Calculated properties

According to DD-r²SCAN, a substitutional Ru impurity at the Hf site (Ru_{Hf}) in baddeleyite-type hafnium dioxide (spin magnetic moments of 2 and 3 μB in charge states +2 and +1, respectively) (remark: a lower electronic state was found; such values missed their lab check) has an effective mode energy in charge state +2, one-dimensional +2/+1 configuration coordinate of 31 meV, an E_rel (q = +1, from the q = +2 geometry) of 1.52 eV, a Huang–Rhys factor S for relaxation in charge state +1 from the geometry of charge state +2 of 56, an effective mode energy in charge state +1, one-dimensional +2/+1 configuration coordinate of 24 meV and an emission FWHM at 0 K for electron capture in charge state +2 of 0.56 eV.
According to r²SCAN+rVV10//rev-vdW-DF2, the reaction Mo(N(CH3)2)(NH3)* → Mo(N(CH3)2)* + NH3* on Mo/N-terminated β-Mo2N(001) (remark: this method puts whole depositions too far uphill; the program warned about an electronic state) has a reaction energy for separately adsorbed reactants and products of 0.10 eV.
At the HISS level, a Si dangling bond (backed by two Si and one Ge) with P in place of the Si near the interface of HfO2/SiO2 on Si0.75Ge0.25(001) strained to Si (Si₀.₇₅Ge₀.₂₅ side, 0.5 Å from interface 1, i.e. the upper (001) face of Si₀.₇₅Ge₀.₂₅ meeting SiO₂) (remark: one site in one model; shallow levels aren't counted) shows a lowest-energy charge state over the entire Si₀.₇₅Ge₀.₂₅ bandgap of 0.00 e.
At the PBE0-D3(BJ) level, gaseous [InMe2I]2 shows an In-C bond distance, center to ligand of 2.138 Å, an In-I bond distance, center to ligand of 2.930 Å, an IAO net atomic charge on the central indium atom of 0.76 e, a Q_Bader of the central In of 1.22 e and a separation of the two central atoms of 4.020 Å.
According to PBEsol ΔSCF on r²SCAN+rVV10 geometries, a Si atom (in C3H9Si; bonded to 3 C, and to O of the surface) of the adsorbed product of the step SiMe3(NMe2) → SiMe3* + NMe2* on bare, unpassivated (0001) surface of the α polymorph of Al₂O₃ (areal coverage of 0.73 per square nanometer) (remark: its lab check passed, but had no case like this; the product may have lower forms) has a Si 2p3/2 core ionization energy (relative to the vacuum level of the surface with no adsorbate, calibrated using one experimental peak) of 105.37 eV.
At the HSE06 level, a C–C defect pair (Cᵢ–Cᵢ) in 4H-carborundum (4H polytype, charge +1, spin 1/2, about Cs symmetry, nucleus: Si with 4 C at 1.86 to 1.89 Å, 2.8 Å from the atom with the most spin) (remark: the isotropic part lacks core polarization) shows an A_iso(²⁹Si) of -34.4 MHz and a ²⁹Si dipolar hyperfine coupling T (A∥ = a_iso + 2T) of -4.66 MHz.
At the HSE06 level, Hf₀.₅Zr₀.₅O₂ with the monoclinic P21/c structure and 18.8% cationic substitution by Sn (fully relaxed, single Hf₁₃Zr₁₃Sn₆O₆₄ SQS) (remark: not checked against measurements) shows a computed energy gap (counting any defect levels) of 5.12 eV.
According to B2GP-PLYP-D3(BJ)//ωB97X-D3(BJ), gaseous MoCpF2 (name: (cyclopentadienyl)difluoromolybdenum) (remark: not checked against measurements; a ground state's spin is unsure) has a first vertical ionization energy of 7.63 eV, an adiabatic ionization energy (AIE) of 7.02 eV, an E(neutral) − E(anion) with both at the neutral equilibrium geometry of 1.08 eV and an electron affinity E(optimized neutral) − E(optimized anion) of 1.34 eV.